Calculated properties

Task: estimate the r2SCAN meta-GGA result for Ac₂SF₄ (space group R3̄m).
Answer: E_f -4.1 eV atom⁻¹